Relaxed structures from a DFT study of an O vacancy holding one H in amorphous In-Si-Zn oxide (In:Si:Zn = 3:1:2)

They can include metastable forms and reference structures, such as a clean host or a free molecule. Learned potentials proposed many of the starting structures, and made any amorphous part.

A periodic cell (HIn30O84Si10Zn20, charge +1), relaxed in r2SCAN:
145
Lattice="12.3342 0 0 0 12.3342 0 0 0 12.3342" pbc="T T T"
In 7.109 4.113 0.588
O 5.215 4.803 0.58
O 8.53 5.598 0.633
Zn 1.697 6.644 0.83
O 2.339 8.462 0.873
O 6.01 11.27 1.086
O 11.172 0.119 1.239
Zn 5.804 9.388 1.184
Zn 0.308 11.181 1.189
In 11.229 2.323 1.263
Zn 8.13 7.372 1.298
O 2.635 2.68 1.444
O 10.283 7.592 1.444
In 3.885 11.739 1.391
O 11.008 4.547 1.478
O 7.082 1.39 1.747
In 3.574 4.48 1.812
O 0.043 9.257 2.044
O 1.895 11.739 2.094
O 6.982 8.486 2.341
O 1.842 5.592 2.419
O 4.161 9.753 2.464
Zn 1.754 1.437 2.627
O 7.715 3.736 2.62
Zn 9.296 4.981 2.649
Si 11.226 8.216 2.606
O 9.616 1.898 2.676
O 8.511 11.224 2.731
Si 7.99 2.149 2.835
In 2.063 9.471 2.816
Zn 10.136 12.092 2.832
O 0.064 2.552 2.939
In 6.588 12.026 3.079
In 12.282 4.904 3.187
O 4.576 0.156 3.256
O 8.424 6.543 3.42
O 11.846 7.053 3.588
In 8.323 9.408 3.631
O 10.382 9.087 3.749
O 4.198 4.896 3.758
In 5.005 8.807 4.11
O 7.544 1.393 4.186
O 10.408 4.322 4.213
O 2.933 7.969 4.219
Zn 2.648 5.993 4.356
O 2.095 1.183 4.483
O 6.562 10.317 4.459
O 10.958 0.013 4.557
In 10.866 2.226 4.558
Si 7.525 6.79 4.732
O 5.924 7.046 4.661
O 1.667 10.585 4.674
In 3.425 11.987 4.913
O 0.972 4.749 5.007
Zn 0.553 12.3 5.162
In 5.469 4.653 5.348
O 8.272 8.09 5.449
In 10.982 8.066 5.538
O 7.544 5.419 5.647
In 1.897 2.972 5.682
O 4 3.001 5.817
O 4.246 10.137 5.779
O 0.049 1.942 5.899
In 2.38 9.013 5.976
O 5.066 0.508 6.124
Zn 7.888 1.539 6.088
In 9.486 4.732 6.057
Zn 9.938 11.646 6.083
O 9.528 2.6 6.246
O 0.611 7.923 6.329
O 6.446 2.859 6.358
O 2.769 5.659 6.424
In 6.166 11.082 6.372
Si 5.046 2.065 6.632
O 8.059 12.001 6.632
Zn 0.684 5.873 6.653
O 10.766 6.296 6.678
O 10.171 9.682 6.733
O 2.005 12.294 6.914
O 5.272 5.601 7.278
O 3.665 7.762 7.533
In 8.313 9.034 7.468
H 6.534 9.613 7.453
O 11.249 12.2 7.45
Si 3.745 6.125 7.608
O 1.669 2.914 7.798
In 0.229 1.411 7.9
O 1.914 9.806 7.952
O 4.713 2.107 8.209
Zn 9.448 2.752 8.232
O 8.975 4.678 8.161
Si 2.239 11.399 8.22
Zn 0.591 8.239 8.273
In 7.04 5.715 8.535
O 8.367 7.292 8.509
O 0.339 6.296 8.665
Zn 3.174 3.231 8.803
In 10.765 10.783 8.809
O 3.739 11.269 8.844
In 10.339 6.262 8.888
O 11.256 2.613 9.043
O 3.261 5.445 9.037
In 3.88 9.125 9.015
O 8.197 1.639 9.123
O 8.747 10.263 9.226
O 11.776 9.14 9.397
O 1.26 12.078 9.363
Zn 7.868 11.963 9.565
In 6.165 2.339 9.716
O 6.325 4.377 9.877
O 5.669 9.487 9.992
O 6.102 0.231 10.145
O 5.669 6.877 10.08
In 1.377 5.638 10.357
O 11.266 12.113 10.436
O 3.958 3.118 10.544
Si 11.577 3.344 10.464
O 10.852 4.797 10.451
O 2.698 8.338 10.543
Zn 4.423 11.724 10.625
O 10.12 7.338 10.694
O 0.821 3.571 10.787
Zn 8.91 8.907 10.804
Zn 9.016 1.847 10.937
In 4.598 5.176 10.89
Si 5.959 8.208 10.949
Si 0.497 11.986 10.853
In 11.836 8.741 11.442
O 8.511 0.042 11.473
O 7.272 2.533 11.642
O 10.723 2.489 11.603
O 1.057 0.87 11.735
O 0.678 10.583 11.672
In 2.67 2.153 11.8
O 7.339 8.31 11.775
O 2.773 5.51 11.922
O 0.232 6.804 11.878
O 3.542 10.497 11.917
Si 3.253 8.909 11.959
O 10.161 9.766 12.005
O 4.279 0.752 12.13
Zn 10.107 11.621 12.114
In 6.598 0.539 12.243
O 4.801 8.24 12.18
In 10.539 5.955 12.258

A periodic cell (HIn30O84Si10Zn20, charge +1), relaxed in HSE06:
145
Lattice="12.3342 0 0 0 12.3342 0 0 0 12.3342" pbc="T T T"
In 7.106 4.147 0.557
O 5.196 4.782 0.58
O 8.536 5.609 0.596
Zn 1.712 6.63 0.809
O 2.347 8.455 0.882
O 6.028 11.265 1.102
O 11.183 0.127 1.24
Zn 5.825 9.375 1.188
Zn 0.328 11.185 1.189
In 11.217 2.336 1.272
Zn 8.172 7.374 1.304
O 10.316 7.592 1.435
In 3.909 11.714 1.414
O 2.669 2.67 1.459
O 11.016 4.558 1.481
O 7.12 1.356 1.737
In 3.599 4.455 1.853
O 0.058 9.264 2.08
O 1.917 11.744 2.089
O 7.043 8.507 2.323
O 1.865 5.569 2.407
O 4.168 9.732 2.47
Zn 1.758 1.437 2.64
O 7.733 3.728 2.557
Zn 9.311 4.971 2.644
Si 11.246 8.206 2.611
O 9.627 1.908 2.691
Si 7.999 2.151 2.812
In 2.076 9.462 2.82
O 8.532 11.243 2.81
Zn 10.159 12.112 2.843
O 0.063 2.556 2.931
In 6.604 12.03 3.081
In 12.299 4.901 3.187
O 4.592 0.126 3.273
O 8.424 6.531 3.397
O 11.862 7.038 3.58
In 8.329 9.414 3.647
O 4.22 4.878 3.781
O 10.381 9.052 3.753
In 4.994 8.827 4.136
O 7.519 1.433 4.165
O 10.423 4.325 4.222
O 2.93 7.977 4.232
Zn 2.667 5.992 4.354
O 2.1 1.184 4.499
O 6.556 10.318 4.453
O 10.973 0.034 4.572
In 10.877 2.242 4.57
O 5.919 7.066 4.612
Si 7.51 6.791 4.691
O 1.693 10.583 4.665
In 3.428 11.987 4.919
O 0.987 4.733 5.006
Zn 0.563 12.302 5.181
In 5.471 4.631 5.371
O 8.253 8.078 5.431
In 10.98 8.06 5.537
O 7.525 5.41 5.589
In 1.889 2.958 5.705
O 4.25 10.139 5.785
O 0.043 1.949 5.915
O 3.984 2.996 5.851
In 9.461 4.751 6.041
In 2.373 9.022 5.972
O 5.053 0.503 6.145
Zn 7.885 1.558 6.056
Zn 9.941 11.645 6.088
O 9.519 2.627 6.237
O 0.603 7.928 6.319
O 6.426 2.855 6.355
O 2.773 5.672 6.421
In 6.179 11.093 6.351
Si 5.035 2.058 6.649
Zn 0.696 5.88 6.645
O 8.053 12.022 6.594
O 10.734 6.306 6.676
O 10.156 9.669 6.716
O 1.996 12.271 6.907
O 5.278 5.618 7.273
H 6.556 9.64 7.446
O 3.662 7.76 7.548
In 8.315 9.025 7.458
O 11.239 12.197 7.469
Si 3.747 6.127 7.607
O 1.667 2.872 7.809
In 0.198 1.417 7.913
O 1.912 9.797 7.94
O 8.938 4.699 8.138
O 4.728 2.107 8.226
Zn 9.423 2.775 8.224
Si 2.224 11.389 8.216
Zn 0.571 8.235 8.261
O 8.341 7.296 8.504
In 7.015 5.729 8.568
O 0.321 6.292 8.66
Zn 3.174 3.224 8.806
In 10.761 10.794 8.827
In 10.308 6.253 8.878
O 3.709 11.26 8.864
O 3.26 5.426 9.019
In 3.852 9.124 9.021
O 8.189 1.656 9.138
O 11.226 2.613 9.052
O 8.753 10.274 9.206
O 1.234 12.064 9.345
O 11.789 9.166 9.39
Zn 7.872 11.972 9.583
In 6.171 2.336 9.728
O 6.3 4.371 9.881
O 5.644 9.465 9.973
O 5.662 6.858 10.1
O 6.102 0.234 10.164
In 1.358 5.634 10.342
O 10.78 4.789 10.444
O 11.272 12.12 10.444
Si 11.542 3.357 10.464
O 3.935 3.106 10.559
O 2.697 8.359 10.556
Zn 4.431 11.705 10.634
O 10.129 7.338 10.669
O 0.773 3.611 10.774
Zn 8.909 8.902 10.794
Si 0.503 11.986 10.847
In 4.575 5.161 10.892
Si 5.946 8.203 10.944
Zn 8.999 1.857 10.956
In 11.834 8.74 11.418
O 8.512 0.047 11.483
O 10.714 2.5 11.619
O 1.092 0.872 11.702
O 7.252 2.539 11.656
O 0.673 10.589 11.67
In 2.719 2.111 11.836
O 7.329 8.323 11.751
O 2.761 5.531 11.872
O 0.224 6.812 11.864
O 3.553 10.493 11.942
Si 3.258 8.91 11.972
O 10.172 9.765 11.979
Zn 10.117 11.622 12.113
In 6.6 0.53 12.25
O 4.303 0.727 12.16
In 10.546 5.962 12.246
O 4.804 8.241 12.182

A periodic cell (HIn30O84Si10Zn20, net moment 1 μB), relaxed in r2SCAN:
145
Lattice="12.3342 0 0 0 12.3342 0 0 0 12.3342" pbc="T T T"
In 7.143 4.181 0.39
O 8.543 5.662 0.478
O 5.215 4.796 0.566
Zn 1.692 6.645 0.819
O 2.363 8.448 0.9
O 11.138 0.111 1.185
In 11.225 2.315 1.223
Zn 0.297 11.187 1.184
O 5.984 11.284 1.164
Zn 8.166 7.402 1.283
Zn 5.785 9.399 1.256
O 11.026 4.551 1.431
O 10.32 7.577 1.421
O 2.59 2.724 1.468
In 3.874 11.747 1.461
O 7.085 1.345 1.74
In 3.598 4.486 1.832
O 0.063 9.259 2.036
O 1.862 11.758 2.108
O 7.057 8.551 2.337
O 7.754 3.756 2.407
O 1.853 5.607 2.418
O 4.157 9.757 2.529
Zn 9.329 4.95 2.565
Si 11.231 8.227 2.591
Zn 1.755 1.44 2.651
O 9.613 1.904 2.654
Si 7.985 2.196 2.754
In 2.063 9.47 2.843
O 8.486 11.308 2.842
Zn 10.138 12.115 2.799
O 0.057 2.551 2.907
In 12.289 4.908 3.166
O 8.352 6.465 3.24
In 6.567 12.095 3.182
O 4.551 0.175 3.311
O 11.829 7.06 3.588
O 10.384 9.119 3.705
In 8.314 9.474 3.691
O 4.202 4.895 3.781
O 7.462 1.594 4.147
O 10.412 4.329 4.174
In 4.991 8.859 4.22
O 2.924 7.972 4.255
Zn 2.651 6.004 4.363
O 11.039 0.031 4.484
O 2.13 1.199 4.504
In 10.878 2.232 4.53
O 6.541 10.344 4.548
Si 7.538 6.745 4.593
O 5.951 7.081 4.628
O 1.686 10.6 4.689
O 0.99 4.76 4.989
In 3.46 11.996 5.01
Zn 0.588 12.311 5.145
O 8.408 7.959 5.326
In 5.48 4.645 5.371
O 7.544 5.36 5.49
In 10.926 8.043 5.513
In 1.919 2.99 5.687
O 0.061 1.976 5.879
O 4.025 3.016 5.856
O 4.236 10.126 5.874
Zn 7.902 1.578 6.024
In 9.469 4.724 6.028
In 2.358 9.026 6.002
Zn 10.014 11.612 5.989
O 5.134 0.535 6.1
O 9.56 2.617 6.227
O 0.581 7.928 6.316
O 6.471 2.888 6.434
O 2.777 5.659 6.435
O 8.195 12.059 6.367
In 6.274 11.09 6.537
Zn 0.673 5.885 6.633
Si 5.077 2.065 6.656
O 10.78 6.248 6.66
O 10.159 9.647 6.718
O 2.051 12.314 6.928
O 5.283 5.618 7.3
In 8.211 9.016 7.394
O 11.335 12.149 7.374
Si 3.745 6.131 7.624
O 3.646 7.764 7.572
O 1.653 2.93 7.8
In 0.201 1.43 7.874
O 1.894 9.826 7.962
O 8.92 4.66 8.134
O 4.714 2.09 8.231
Zn 9.369 2.728 8.209
Zn 0.534 8.256 8.247
Si 2.198 11.417 8.246
H 6.298 11.201 8.305
O 8.365 7.276 8.473
In 7.022 5.722 8.6
O 0.332 6.308 8.649
In 10.699 10.789 8.739
Zn 3.162 3.197 8.809
In 10.315 6.249 8.843
O 11.203 2.601 9.018
O 3.259 5.434 9.043
In 3.884 9.167 9.023
O 3.652 11.292 8.957
O 8.14 1.565 9.076
O 8.73 10.221 9.209
O 1.194 12.132 9.346
O 11.821 9.236 9.391
Zn 7.641 11.825 9.523
In 6.168 2.327 9.734
O 6.344 4.37 9.971
O 5.682 9.456 9.995
O 5.667 6.854 10.121
O 5.994 0.268 10.259
In 1.355 5.633 10.335
Si 11.526 3.338 10.437
O 10.818 4.798 10.411
O 11.196 12.116 10.403
O 3.918 3.111 10.557
O 10.165 7.366 10.626
O 2.731 8.356 10.568
Zn 4.286 11.814 10.708
O 0.77 3.576 10.768
Zn 8.919 8.903 10.762
Si 0.427 12.021 10.833
Zn 9.017 1.709 10.865
In 4.555 5.17 10.898
Si 5.971 8.199 10.972
In 11.844 8.765 11.407
O 8.444 12.264 11.409
O 7.319 2.477 11.626
O 10.67 2.484 11.572
O 0.97 0.918 11.716
O 0.655 10.629 11.656
In 2.606 2.183 11.828
O 7.367 8.301 11.761
O 2.736 5.493 11.913
O 0.242 6.824 11.851
Si 3.276 8.91 11.99
O 10.155 9.731 12.027
O 3.545 10.498 11.988
Zn 10.063 11.584 12.079
O 4.18 0.783 12.215
In 10.555 5.983 12.209
O 4.828 8.248 12.217
In 6.595 0.503 12.277

A periodic cell (HIn30O84Si10Zn20, net moment 1 μB), relaxed in HSE06:
145
Lattice="12.3342 0 0 0 12.3342 0 0 0 12.3342" pbc="T T T"
In 7.128 4.196 0.419
O 8.539 5.658 0.465
O 5.194 4.777 0.563
Zn 1.706 6.634 0.797
O 2.369 8.444 0.902
O 11.155 0.12 1.199
In 11.213 2.328 1.24
Zn 0.319 11.189 1.179
O 6.008 11.278 1.166
Zn 8.194 7.4 1.291
Zn 5.808 9.387 1.26
O 11.028 4.56 1.441
O 10.341 7.58 1.418
O 2.642 2.701 1.474
In 3.899 11.722 1.464
O 7.135 1.315 1.728
In 3.615 4.465 1.861
O 0.075 9.26 2.063
O 1.891 11.765 2.09
O 7.108 8.574 2.329
O 7.763 3.738 2.398
O 1.869 5.581 2.399
O 4.166 9.74 2.53
Zn 9.338 4.938 2.578
Si 11.246 8.219 2.596
Zn 1.761 1.439 2.657
O 9.626 1.914 2.676
Si 7.996 2.182 2.751
In 2.076 9.46 2.838
Zn 10.159 12.125 2.816
O 0.059 2.558 2.901
O 8.509 11.318 2.924
In 12.301 4.91 3.167
O 8.337 6.446 3.224
In 6.58 12.084 3.172
O 4.566 0.148 3.308
O 11.84 7.046 3.579
O 10.387 9.092 3.711
In 8.318 9.474 3.714
O 4.228 4.896 3.787
O 7.447 1.591 4.131
O 10.427 4.333 4.188
In 4.982 8.878 4.237
O 2.915 7.979 4.255
Zn 2.668 6.003 4.358
O 11.034 0.052 4.514
O 2.123 1.197 4.514
In 10.889 2.248 4.545
Si 7.527 6.753 4.57
O 5.951 7.11 4.598
O 6.538 10.351 4.559
O 1.689 10.598 4.664
O 1 4.744 4.985
In 3.454 11.994 4.992
Zn 0.586 12.306 5.166
O 8.406 7.952 5.308
In 5.481 4.635 5.38
O 7.53 5.367 5.464
In 10.919 8.05 5.519
In 1.902 2.974 5.705
O 4.213 10.13 5.849
O 0.05 1.98 5.9
O 3.998 3.025 5.871
Zn 7.893 1.599 6.001
In 9.451 4.748 6.017
In 2.34 9.04 5.984
Zn 9.991 11.633 6.016
O 5.106 0.544 6.098
O 9.544 2.647 6.217
O 0.569 7.937 6.306
O 6.441 2.891 6.402
O 2.77 5.682 6.428
O 8.17 12.09 6.411
In 6.263 11.115 6.526
Zn 0.674 5.896 6.621
Si 5.055 2.07 6.651
O 10.756 6.264 6.661
O 10.152 9.649 6.715
O 2.037 12.282 6.913
O 5.283 5.637 7.281
In 8.22 9.023 7.405
O 11.31 12.161 7.404
Si 3.744 6.137 7.614
O 3.649 7.765 7.58
O 1.653 2.886 7.808
In 0.177 1.434 7.893
O 1.892 9.811 7.947
O 8.898 4.685 8.113
O 4.724 2.098 8.228
Zn 9.364 2.758 8.202
Zn 0.534 8.246 8.243
Si 2.189 11.4 8.234
H 6.197 11.046 8.269
O 8.346 7.283 8.479
In 7.003 5.738 8.602
O 0.318 6.303 8.648
Zn 3.167 3.204 8.803
In 10.288 6.248 8.843
In 10.715 10.788 8.756
O 11.185 2.606 9.031
O 3.261 5.418 9.02
In 3.871 9.16 9.023
O 3.632 11.275 8.959
O 8.146 1.606 9.102
O 8.744 10.248 9.207
O 1.181 12.11 9.326
O 11.821 9.231 9.386
Zn 7.711 11.873 9.542
In 6.167 2.324 9.732
O 6.302 4.363 9.92
O 5.651 9.442 10.003
O 5.668 6.84 10.141
O 6.027 0.26 10.242
In 1.341 5.63 10.323
Si 11.501 3.356 10.442
O 10.75 4.792 10.412
O 11.217 12.117 10.411
O 3.9 3.099 10.564
O 10.164 7.362 10.62
O 2.738 8.371 10.574
Zn 4.341 11.763 10.695
O 0.731 3.615 10.759
Zn 8.915 8.904 10.765
Si 0.447 12.013 10.826
Zn 8.99 1.764 10.904
In 4.545 5.153 10.89
Si 5.959 8.192 10.977
In 11.837 8.759 11.393
O 8.462 12.309 11.442
O 7.271 2.506 11.638
O 10.672 2.497 11.593
O 1.024 0.909 11.681
O 0.657 10.623 11.652
O 0.231 6.826 11.842
O 7.356 8.311 11.753
In 2.672 2.128 11.854
O 2.734 5.52 11.862
Si 3.285 8.907 11.996
O 10.167 9.739 12.006
O 3.561 10.491 11.999
Zn 10.085 11.595 12.075
O 4.237 0.748 12.218
In 10.551 5.983 12.206
O 4.829 8.241 12.227
In 6.592 0.505 12.273

A periodic cell (HIn30O84Si10Zn20, charge -1), relaxed in r2SCAN:
145
Lattice="12.3342 0 0 0 12.3342 0 0 0 12.3342" pbc="T T T"
In 7.09 4.179 0.46
O 5.197 4.853 0.583
O 8.486 5.662 0.573
Zn 1.674 6.693 0.847
O 2.28 8.516 0.847
Zn 0.284 11.178 1.134
O 6.012 11.188 1.096
O 11.16 0.143 1.164
In 11.232 2.335 1.248
Zn 5.746 9.285 1.175
O 2.669 2.655 1.441
Zn 8.15 7.395 1.373
O 10.229 7.627 1.444
In 3.884 11.643 1.355
O 10.957 4.54 1.469
O 7.134 1.283 1.695
In 3.534 4.501 1.795
O 1.883 11.73 2.026
O 12.327 9.3 2.064
O 7.716 3.72 2.444
O 1.807 5.599 2.408
O 7.002 8.529 2.366
O 4.153 9.689 2.465
Zn 1.796 1.421 2.645
Zn 9.266 4.954 2.634
Si 11.186 8.232 2.607
O 9.61 1.909 2.678
Si 7.974 2.151 2.749
In 2.039 9.487 2.8
Zn 10.146 12.125 2.772
O 0.077 2.578 2.918
O 8.503 11.302 2.909
In 6.537 12.044 3.1
In 12.253 4.933 3.182
O 4.51 0.078 3.268
O 8.345 6.483 3.395
O 11.826 7.045 3.522
In 8.267 9.466 3.72
O 4.116 4.894 3.779
O 10.336 9.069 3.768
O 7.412 1.554 4.126
O 10.381 4.36 4.203
O 2.857 7.985 4.224
In 4.933 8.854 4.216
Zn 2.569 6.022 4.363
O 11.052 0.08 4.462
O 2.133 1.218 4.498
O 6.472 10.388 4.525
In 10.898 2.277 4.555
O 5.859 7.045 4.621
O 1.697 10.66 4.635
Si 7.463 6.793 4.705
O 0.944 4.771 5.012
In 3.479 12.006 5.04
Zn 0.597 0.01 5.186
In 5.36 4.737 5.416
O 8.22 8.082 5.42
In 10.941 8.119 5.593
In 1.897 3.01 5.707
O 7.483 5.446 5.654
O 4.002 2.987 5.836
O 0.058 1.97 5.926
Zn 7.924 1.797 5.963
In 2.16 9.05 5.965
O 4.144 9.949 5.954
Zn 10.092 11.705 6.02
O 5.213 0.531 6.101
In 9.462 4.83 6.066
O 0.54 7.873 6.238
O 9.597 2.735 6.26
O 6.43 2.965 6.417
O 8.36 0.016 6.468
O 2.745 5.611 6.467
In 6.585 11.27 6.509
Si 5.077 2.077 6.643
Zn 0.659 5.96 6.698
O 10.758 6.329 6.702
O 10.091 9.734 6.704
O 2.232 0.015 6.894
O 5.182 5.693 7.341
O 11.558 12.042 7.327
H 6.04 8.056 7.449
In 8.128 9.161 7.488
Si 3.627 6.128 7.705
O 1.67 2.892 7.828
O 3.278 7.733 7.823
O 1.606 9.955 7.82
In 0.23 1.41 7.934
In 4.806 9.215 8
O 4.708 2.077 8.214
Zn 9.387 2.868 8.247
O 8.943 4.783 8.176
Si 2.331 11.355 8.16
O 8.406 7.402 8.495
In 7.028 5.833 8.56
In 10.938 10.58 8.639
O 0.412 6.325 8.712
O 3.835 11.029 8.667
Zn 3.165 3.189 8.848
Zn 1.282 8.252 8.822
In 10.408 6.44 8.887
O 11.215 2.619 9.027
O 8.18 1.697 9.133
O 3.222 5.339 9.103
O 8.873 10.312 9.249
O 11.808 8.874 9.31
O 1.507 12.13 9.382
Zn 7.951 11.995 9.546
In 6.134 2.341 9.731
O 6.328 4.406 9.886
O 5.645 9.541 9.947
O 6.123 0.179 10.106
O 5.679 6.891 10.07
O 11.393 12.067 10.241
Si 11.535 3.374 10.439
O 10.814 4.829 10.418
In 1.347 5.613 10.427
O 2.352 8.233 10.545
Zn 4.599 11.349 10.464
O 3.991 3.081 10.58
O 0.77 3.571 10.786
O 10.045 7.37 10.751
Zn 8.862 8.969 10.849
Si 0.598 11.97 10.776
Zn 8.966 1.899 10.948
In 4.576 5.19 10.892
Si 5.871 8.257 10.907
In 11.811 8.714 11.398
O 8.539 0.07 11.458
O 7.205 2.506 11.643
O 10.687 2.513 11.587
O 0.671 10.568 11.616
O 1.065 0.857 11.715
In 2.77 2.015 11.829
O 7.225 8.411 11.783
Si 3.083 8.898 11.814
O 3.45 10.48 11.797
O 0.166 6.771 11.937
Zn 10.207 11.672 11.923
O 2.762 5.493 11.983
O 10.19 9.811 12.002
O 4.351 0.665 12.148
O 4.654 8.243 12.059
In 6.572 0.456 12.212
In 10.497 5.957 12.254

A periodic cell (HIn30O84Si10Zn20, charge -1), relaxed in HSE06:
145
Lattice="12.3342 0 0 0 12.3342 0 0 0 12.3342" pbc="T T T"
In 7.086 4.208 0.442
O 8.487 5.672 0.541
O 5.182 4.836 0.578
Zn 1.697 6.677 0.82
O 2.275 8.52 0.842
Zn 0.306 11.19 1.138
O 6.046 11.177 1.118
O 11.171 0.16 1.173
Zn 5.805 9.268 1.152
In 11.217 2.348 1.253
Zn 8.204 7.361 1.444
O 10.256 7.634 1.44
In 3.919 11.613 1.383
O 2.699 2.659 1.458
O 10.96 4.545 1.465
O 7.218 1.228 1.686
In 3.578 4.475 1.84
O 1.915 11.744 2.015
O 12.332 9.329 2.099
O 7.736 3.701 2.394
O 1.858 5.569 2.383
O 7.064 8.546 2.364
O 4.167 9.663 2.455
Zn 1.804 1.421 2.648
Zn 9.291 4.92 2.645
Si 11.227 8.209 2.608
O 9.63 1.924 2.711
Si 7.992 2.144 2.736
In 2.052 9.475 2.789
Zn 10.176 12.142 2.793
O 0.077 2.584 2.903
O 8.547 11.308 3.015
In 6.57 12.03 3.1
In 12.289 4.92 3.16
O 4.545 0.043 3.289
O 8.342 6.449 3.384
O 11.919 7.007 3.43
In 8.289 9.457 3.747
O 4.154 4.885 3.804
O 10.352 8.981 3.796
O 7.386 1.58 4.104
O 10.409 4.369 4.217
O 2.858 7.987 4.218
In 4.931 8.866 4.218
Zn 2.586 6.014 4.355
O 11.07 0.1 4.489
O 2.141 1.227 4.504
O 6.477 10.379 4.521
In 10.918 2.298 4.565
O 5.866 7.071 4.589
O 1.72 10.661 4.605
Si 7.456 6.792 4.684
O 0.963 4.751 4.997
In 3.482 12.006 5.033
Zn 0.617 0.021 5.192
In 5.372 4.706 5.437
O 8.226 8.062 5.412
O 7.47 5.437 5.617
In 1.891 3.001 5.728
In 10.903 8.148 5.658
Zn 7.917 1.81 5.93
O 0.053 1.979 5.942
O 3.987 2.977 5.867
In 2.138 9.056 5.928
O 4.135 9.936 5.942
Zn 10.082 11.733 6.039
O 5.202 0.52 6.121
In 9.445 4.845 6.055
O 9.581 2.758 6.249
O 0.518 7.876 6.182
O 6.41 2.956 6.408
O 8.337 0.034 6.458
O 2.732 5.613 6.463
In 6.591 11.266 6.483
Si 5.067 2.064 6.656
Zn 0.66 5.979 6.685
O 10.724 6.34 6.714
O 10.058 9.752 6.731
O 2.214 12.323 6.863
O 5.176 5.694 7.332
H 6.008 8.057 7.417
O 11.518 12.064 7.373
In 8.1 9.178 7.518
Si 3.618 6.114 7.7
O 1.664 2.847 7.841
O 3.263 7.709 7.837
O 1.617 9.935 7.78
In 0.185 1.427 7.949
In 4.764 9.195 7.97
Si 2.318 11.34 8.132
O 4.722 2.074 8.228
Zn 9.348 2.882 8.238
O 8.9 4.799 8.155
O 8.366 7.405 8.491
In 6.998 5.839 8.579
O 3.823 11.022 8.635
O 0.386 6.341 8.711
In 10.91 10.607 8.675
Zn 1.284 8.267 8.83
Zn 3.162 3.172 8.853
In 10.356 6.419 8.887
O 11.172 2.63 9.034
O 3.217 5.307 9.082
O 8.153 1.717 9.151
O 11.831 8.936 9.32
O 8.862 10.327 9.262
O 1.491 12.096 9.354
Zn 7.939 12.012 9.564
In 6.12 2.341 9.756
O 6.304 4.404 9.891
O 5.603 9.517 9.906
O 6.107 0.179 10.135
O 5.665 6.876 10.081
O 11.406 12.088 10.261
Si 11.483 3.394 10.441
O 10.726 4.828 10.418
In 1.324 5.614 10.404
Zn 4.609 11.303 10.428
O 2.345 8.282 10.546
O 3.98 3.059 10.593
O 10.054 7.382 10.729
O 0.706 3.618 10.771
Si 0.616 11.972 10.768
In 4.552 5.176 10.887
Si 5.842 8.257 10.889
Zn 8.858 8.973 10.876
Zn 8.938 1.91 10.969
In 11.818 8.723 11.382
O 8.538 0.076 11.465
O 10.666 2.525 11.601
O 0.676 10.584 11.623
O 1.119 0.868 11.673
O 7.178 2.516 11.664
O 7.187 8.452 11.756
Si 3.08 8.918 11.817
O 3.47 10.495 11.807
In 2.832 1.977 11.875
O 2.75 5.515 11.918
O 0.16 6.783 11.924
Zn 10.217 11.683 11.927
O 4.641 8.252 12.049
O 10.21 9.818 11.991
In 6.573 0.447 12.225
O 4.396 0.673 12.236
In 10.5 5.976 12.249
